Simulation summary

Compound	Symmetry	System	Functional	Remark	Result
MnRhPt6	I4/mmm	Ag substituting for Rh, 1 in 4	r²SCAN	doubtful: a label or description may not fit the structure that was computed	net spin moment of the cell 3.648 μB
LiAgAl2S4	I-4	As substituting for S (AsS), site fraction 1/16	r²SCAN+D3(BJ)-ATM	-	net spin moment of the cell 1 μB; largest spin moment on one atom 0.342 μB
ordered CuBS1.5Se0.5	C2	As substituting for S (AsS) (site 2 of 2), site fraction 1/12	GGA-PBEsol	doubtful: the moment doesn't fit the electron count, so bands are partly filled on this k-mesh	net spin moment of the cell 0.889 μB; largest spin moment on one atom 0.116 μB
Na3AuO2	P42/mnm	Cd substituting for Au (CdAu), site fraction 1/8	r²SCAN+rVV10	-	net spin moment of the cell 1 μB; largest spin moment on one atom 0.140 μB
HfH2Se2	P-1	neutral vacancy on the Se sublattice (VSe), simulation box of 35 atoms	BEEF-vdW	doubtful	net spin moment of the cell 0.322 μB; largest spin moment on one atom 0.038 μB
CuAlSnSe4	I-4	Br substituting for Se, 1 in 20	TM	-	net spin moment of the cell 1 μB; largest spin moment on one atom 0.217 μB
wolframite-type ScNbO4	P2/c	V substituting for Sc, 1 in 4	optPBE-vdW	-	net spin moment of the cell 2 μB; largest spin moment on one atom 1.746 μB
RbGdTe4	P4/nbm	Sr substituting for Gd (SrGd), site fraction 1/4	r²SCAN	doubtful	net spin moment of the cell 20.88 μB; largest spin moment on one atom 7.103 μB
stannite copper cadmium germanium selenide	-	Rh substituting for Cd (RhCd), site fraction 1/5	GGA-PBEsol	doubtful: the moment doesn't fit the electron count, so bands are partly filled on this k-mesh	net spin moment of the cell 0.628 μB; largest spin moment on one atom 0.196 μB
MgInBr3	Pnma	neutral antisite In on the Mg sublattice (InMg), simulation box of 40 atoms	r²SCAN	-	net spin moment of the cell 1 μB; largest spin moment on one atom 0.378 μB
ordered AlP0.125As0.625Sb0.25	Pm	neutral vacancy on the Sb sublattice (VSb) (site 2 of 2), simulation box of 64 atoms	r²SCAN+D3(BJ)	-	net spin moment of the cell 1 μB; largest spin moment on one atom 0.211 μB
M-type lutetium tantalate	-	Co substituting for Ta (CoTa), site fraction 1/4	r²SCAN	-	net spin moment of the cell 2 μB; largest spin moment on one atom 1.185 μB
tin disulfide	I41/amd	Ge substituting for S (GeS), site fraction 1/16	DD-RSH-CAM	doubtful	net spin moment of the cell 0.000 μB
Sb4O5Br2	P21/c	neutral vacancy on the Sb sublattice (VSb) (3-fold site), simulation box of 44 atoms	r²SCAN+D3(BJ)	-	net spin moment of the cell 1 μB; largest spin moment on one atom 0.174 μB
two-layer pseudowollastonite (calcium metasilicate)	-	Sb substituting for Si (SbSi) (site 1 of 2), site fraction 1/6	GGA-PBEsol	-	net spin moment of the cell 1 μB; largest spin moment on one atom 0.265 μB
RuSn	Pm-3m	neutral vacancy on the Sn sublattice (VSn), simulation box of 32 atoms	rVV10	doubtful	net spin moment of the cell 0.171 μB; largest spin moment on one atom 0.011 μB
Mg2SSe	I-42d	I substituting for S, 25% I	GGA-PBEsol	-	net spin moment of the cell 0.957 μB; largest spin moment on one atom 0.050 μB
La2YScO6	R3	Ti substituting for La (site 2 of 2), 1 in 6	GGA-PBEsol	-	net spin moment of the cell 1 μB; largest spin moment on one atom 0.704 μB
Mg2Cd4S5Se	Cm	neutral Mg self-interstitial (Mg_i), simulation box of 36 atoms	OFR2	doubtful	net spin moment of the cell 0.246 μB; largest spin moment on one atom 0.061 μB
wolframite-type indium niobate	-	Pb substituting for Nb (PbNb), site fraction 1/4	DFT-LDA	-	net spin moment of the cell 0.998 μB; largest spin moment on one atom 0.103 μB
NbMoS3Se	Cm	Bi substituting for Se (BiSe) (next to 3 Mo), site fraction 1/6	DFT-LDA	doubtful	net spin moment of the cell 0.001 μB
BaOsTeO6	P312	neutral Ne interstitial, 27-atom cell	SCAN	-	net spin moment of the cell 6 μB; largest spin moment on one atom 1.492 μB
magnesium orthogermanate	I41/amd	Ni substituting for Mg (NiMg), site fraction 1/8	r²SCAN	-	net spin moment of the cell 1.999 μB; largest spin moment on one atom 1.648 μB; median energy of the optical transitions 11.55 eV
NaCaIrH6	F-43m	neutral Ir vacancy, 72-atom cell	TM	doubtful: the moment doesn't fit the electron count, so bands are partly filled on this k-mesh	net spin moment of the cell 0.852 μB; largest spin moment on one atom 0.022 μB
ScCr2AlS6	R3	Ga substituting for Al (GaAl), site fraction 1/4	GGA-PBEsol	-	net spin moment of the cell 24 μB; largest spin moment on one atom 2.706 μB
ordered Mg0.4Zn0.6S0.8Se0.2	Cm	neutral vacancy on the Zn sublattice (VZn) (next to 3 S and 1 Se), simulation box of 30 atoms	SOGGA11	doubtful: the moment doesn't fit the electron count, so bands are partly filled on this k-mesh	net spin moment of the cell 1.186 μB; largest spin moment on one atom 0.208 μB
high-temperature barium metasilicate	-	Ga substituting for Si (GaSi), site fraction 1/8	MS0	-	net spin moment of the cell 1 μB; largest spin moment on one atom 0.653 μB
iron trigallide	P42/mnm	Br substituting for Ga (BrGa) (3-fold site), site fraction 1/24	GGA-PBEsol	doubtful: the moment doesn't fit the electron count, so bands are partly filled on this k-mesh	net spin moment of the cell 0.989 μB; largest spin moment on one atom 0.365 μB
ordered PbS0.625Se0.375	Cm	Sb substituting for Se (SbSe) (site 3 of 3), 16.7% Sb substitution	r²SCAN+rVV10	doubtful	net spin moment of the cell 0.168 μB; largest spin moment on one atom 0.046 μB
ordered K0.8Na0.2At	R-3m	Te substituting for At (TeAt) (site 2 of 3), site fraction 1/15	rMS-RPBEl	-	net spin moment of the cell 1.001 μB; largest spin moment on one atom 0.431 μB
cesium tribromide	R-3m	S substituting for Br (SBr) (2-fold site), site fraction 1/24	PBEsol+SOC	-	net spin moment of the cell 0.999 μB; largest spin moment on one atom 0.400 μB; largest orbital moment on one atom, in size 0.337 μB
zirconium silicate	I41/amd	Li substituting for Zr (LiZr), site fraction 1/6	MS-PBEl	-	net spin moment of the cell 3.001 μB; largest spin moment on one atom 0.331 μB